First-principles data

gaseous IrCp(CO)(PH3), name: carbonyl(cyclopentadienyl)(phosphine)iridium / G0W0@ωB97X-D3(BJ)//ωB97X-D3(BJ) (remark: not checked against measurements) / binding energy of occupied level 7 (counted from the highest, with levels of like energy grouped) 12.3 eV / binding energy of occupied level 8 (counted from the highest, with levels of like energy grouped) 13.4 eV / binding energy of occupied level 9 (counted from the highest, with levels of like energy grouped) 14.0 eV / binding energy of occupied level 10 (counted from the highest, with levels of like energy grouped) 14.1 eV / binding energy of occupied level 11 (counted from the highest, with levels of like energy grouped) 14.2 eV / binding energy of occupied level 12 (counted from the highest, with levels of like energy grouped) 14.2 eV